Computed values

Compound & Case & Theory & Remark & Result \\
\hline
MoF$_5$* → MoF$_4$* + F* on Mo(110) precovered with 10.7 F/nm² & slab cell with a surface area of 1.12 nm² & r2SCAN+rVV10//rev-vdW-DF2 & the same calculation in rev-vdW-DF2 missed its lab check on clean surfaces' barriers; the layer rearranges into a higher form than its reference, and a lower one may exist; an adsorbed state may be short-lived; it may split as it lands; the layer has a lower arrangement that the search missed & activation barrier from the adsorbed reactant 0.22 eV \\
elementary step Rh(CH$_2$CHCH$_2$)(CO)$_2$* → Rh(CO)$_2$* + CH$_2$CHCH$_2$* on Rh(111) at an O precoverage of 7.9 nm⁻² & slab cell with a surface area of 1.01 nm² & r2SCAN+rVV10//rev-vdW-DF2 & the same calculation in rev-vdW-DF2 missed its lab check on clean surfaces' barriers; the layer rearranges into a higher form than its reference, and a lower one may exist; the search may have missed a lower arrangement of the layer; DFT didn't follow the whole path; the slab's lower magnetic state isn't used & activation barrier from the adsorbed reactant 1.73 eV; energy of the transition state relative to the gas-phase reactant -0.84 eV; energy of the transition state less that on the clean surface, both relative to the gas 2.44 eV \\
the reaction COH* → OH* + C* on Al/Ru-terminated RuAl(110) & - & rev-vdW-DF2 & this method missed its lab check & activation barrier from the adsorbed reactant 0.86 eV \\
dissociation of adsorbed SiH$_2$Cl$_2$ into adsorbed SiH$_2$Cl and Cl on PF$_3$-precovered Ni/Si-terminated NiSi(111) (2.6 PF$_3$/nm²) & slab cell with a surface area of 1.16 nm² & RPBE//rev-vdW-DF2 & the saddle is mainly another motion than the bond's breaking; the reactant is unbound in this method, so this means little & activation barrier from the adsorbed reactant 0.87 eV \\
SiCl$_4$* → SiCl$_3$* + Cl* on Si-terminated C54-TiSi$_2$(111) with preadsorbed N(CH$_3$)$_2$ at 3.7 nm⁻² & slab cell with a surface area of 1.36 nm² & optB88-vdW//rev-vdW-DF2 & the same calculation in rev-vdW-DF2 missed its lab check on clean surfaces' barriers; the barrier may be too high, as the path starts above the reactants' lowest state & activation barrier from the adsorbed reactant 1.14 eV; energy of the transition state relative to the gas-phase reactant 0.64 eV; energy of the transition state less that on the clean surface, both relative to the gas 0.47 eV \\
the reaction Cu(CH3CH(CH3)NC(CH2)NCH(CH3)CH3)* → Cu* + CH3CH(CH3)NC(CH2)NCH(CH3)CH3* on Al/Cu-terminated η2-CuAl(001) (axes b < c < a) & - & rev-vdW-DF2 & this method missed its lab check & activation barrier from the adsorbed reactant 0.97 eV \\
reaction Ru(hfac)2(CO)2* → Ru(hfac)(CO)2* + hfac* on Ru(0001) precovered with 5.0 H per nm² & 1.59 nm² cell, hfac: hexafluoroacetylacetonate & rev-vdW-DF2 & this method missed its lab check on clean surfaces' barriers; the search may have missed a lower arrangement of the layer; DFT didn't follow the whole path & activation barrier from the adsorbed reactant 0.59 eV \\
Al(CH$_3$CH(CH$_2$)CH$_3$)2Cl* → Al(CH$_3$CH(CH$_2$)CH$_3$)Cl* + CH$_3$CH(CH$_2$)CH$_3$* on the Al-terminated NiAl(100) surface & - & rev-vdW-DF2 & this method missed its lab check & activation barrier from the adsorbed reactant 0.36 eV; energy of the transition state relative to the gas-phase reactant -1.90 eV \\
reaction Cu(hfac)2* → Cu(CF3C(O)CC(CF3)O)(hfac)* + H* on Al-terminated θ-CuAl2(001) precovered with 2.7 C2H5 per nm² & 1.83 nm² cell, hfac: hexafluoroacetylacetonate & rev-vdW-DF2 & this method missed its lab check on clean surfaces' barriers; the surface itself rearranges; it may split as it lands; a lower path, on which other bonds change too, may exist; further bonds break past the saddle & activation barrier from the adsorbed reactant 2.82 eV \\
reaction AlH(MeCp)* → AlH* + (MeCp)* on Al-terminated D023-ZrAl3(110) & - & rev-vdW-DF2 & this method missed its lab check & activation barrier from the adsorbed reactant 0.55 eV \\
the reaction Si3H8* → SiH3SiH2SiH2* + H* on Si-terminated Mo3Si(110) precovered with 14.8 F per nm² & 1.35 nm² cell & optB88-vdW//rev-vdW-DF2 & the same calculation in rev-vdW-DF2 missed its lab check on clean surfaces' barriers; the surface itself rearranges; the layer rearranges into a lower form than its reference; it may split as it lands; the layer has a lower arrangement that the search missed; counts from the reactant's rearranged layer; the top may be too high, as its layer is in a higher form than the reactant's; may include a further rebuilding of the surface & activation barrier from the adsorbed reactant 0.74 eV \\
H transfer to the surface (SiH$_3$CH$_3$* → SiH$_2$CH$_3$* + H*) on the Si-terminated (112) slab of tetragonal MoSi$_2$ with a preadsorbed I layer of 5.6 atoms nm⁻² & slab cell with a surface area of 1.24 nm² & r2SCAN+rVV10//rev-vdW-DF2 & the same calculation in rev-vdW-DF2 missed its lab check on clean surfaces' barriers; the surface itself rearranges; the barrier may be far too high, as the path may not begin at the reactant's lowest pose; the layer rearranges into a higher form than its reference, and a lower one may exist; the search may have missed a lower arrangement of the layer & activation barrier from the adsorbed reactant 1.01 eV \\
bond-breaking step that turns adsorbed CH$_3$CHCHC into adsorbed CH$_3$CCHC plus hydrogen adatom on Co/Si-terminated CoSi$_2$(110) & - & rev-vdW-DF2 & this method missed its lab check & activation barrier from the adsorbed reactant 0.48 eV \\
reaction Hf(cyclo[CCHCHCHCH])(Cp)* → Hf(Cp)* + cyclo[CCHCHCHCH]* on Hf/N-terminated HfN(100) & - & optB88-vdW//rev-vdW-DF2 & the same calculation in rev-vdW-DF2 missed its lab check; DFT didn't follow the whole path & activation barrier from the adsorbed reactant 1.64 eV \\
reaction Ir(CH2CHCHCH2)(Cp)* → Ir(CH2CHCCH2)(Cp)* + H* on Ir(111) precovered with 5.6 CO per nm² & slab cell with a surface area of 1.61 nm² & r2SCAN+rVV10//rev-vdW-DF2 & the same calculation in rev-vdW-DF2 missed its lab check on clean surfaces' barriers; the barrier may be too low, as DFT didn't follow the whole path; the saddle is mainly another motion than the bond's breaking & activation barrier from the adsorbed reactant 0.27 eV; energy of the transition state less that on the clean surface, both relative to the gas 0.02 eV \\
reaction Sc(N(CH3)2)3* → Sc(CH3NCH2)(N(CH3)2)2* + H* on Al/Sc-terminated Al3Sc(111) precovered with 10.3 H per nm² & slab cell with a surface area of 2.03 nm² & optB88-vdW//rev-vdW-DF2 & the same calculation in rev-vdW-DF2 missed its lab check on clean surfaces' barriers; the surface itself rearranges & activation barrier from the adsorbed reactant 1.12 eV \\
the reaction SiHCl3* → SiHCl2* + Cl* on Si-terminated IrSi(011) (axes b < a < c) precovered with 2.5 CH2CHCH2 per nm² & 1.57 nm² cell & rev-vdW-DF2 & this method missed its lab check on clean surfaces' barriers; the barrier may be too high, as the path starts above the reactants' lowest state; the layer rearranges into a higher form than its reference, and a lower one may exist; the saddle is mainly another motion than the bond's breaking; further bonds break past the saddle & activation barrier from the adsorbed reactant 0.71 eV; reverse activation barrier from the separately adsorbed products 1.69 eV; energy of the transition state relative to the gas-phase reactant 0.33 eV \\
TaF* dissociation to Ta* + F* on Al-terminated Al$_3$Ta(110) at a preadsorbed C density of 9.3 nm⁻² & slab cell with a surface area of 1.4 nm² & optB88-vdW//rev-vdW-DF2 & the same calculation in rev-vdW-DF2 missed its lab check on clean surfaces' barriers; the surface itself rearranges; the layer rearranges into a lower form than its reference; an adsorbed state may be short-lived; the layer has a lower arrangement that the search missed; the barrier may be too high, as the path starts above the reactants' lowest state; the saddle has no imaginary mode on a rigid slab; counts from the reactant's rearranged layer; the top may be too high, as its layer is in a higher form than the reactant's; the search may have missed a lower arrangement of the layer; may include a further rebuilding of the surface; the barrier may be too low, as DFT didn't follow the whole path & activation barrier from the adsorbed reactant 1.61 eV \\
reaction SiH$_3$Cl* → SiH$_3$* + Cl* on Ru/Si-terminated CsCl-type RuSi(110) with 2.1 trimethylenemethane (tmm) per nm² preadsorbed & 0.97 nm² cell, tmm: trimethylenemethane & rev-vdW-DF2 & this method missed its lab check on clean surfaces' barriers; it may split as it lands; the barrier may be too high, as the path starts above the reactants' lowest state; the path may rise further; only an estimate, as no saddle converged & activation barrier from the adsorbed reactant 0.64 eV \\
dissociation of adsorbed SiH$_3$CH$_3$ into adsorbed SiH$_2$CH$_3$ and H on CH$_2$CHCH$_2$-precovered Co/Si-terminated CoSi(100) (3.4 CH$_2$CHCH$_2$/nm²) & slab cell with a surface area of 1.17 nm² & RPBE//rev-vdW-DF2 & the layer rearranges into a higher form than its reference, and a lower one may exist; the barrier may be too high, as the path starts above the reactants' lowest state; the reactant is unbound in this method, so this means little & activation barrier from the adsorbed reactant 0.24 eV \\